DFT results

hybrid DFT (HSE06) run on TlBiSe2 in R-3m, Co substituting for Tl, under +2% of biaxial strain in the (0001) plane (on the ordered crystal's own axes), 1 in 7 (remark: doubtful: the step to a band edge, which was taken from another method's bands, may not hold here) finished: theoretical max. energy gap near EF = 0.313 eV, theoretical gap between the highest occupied and lowest unoccupied levels = 0.313 eV
r2SCAN+rVV10 run on Hf2N2ClBr in R3m, sheet, 2 layers finished: theoretical Eg (direct) = 2.592 eV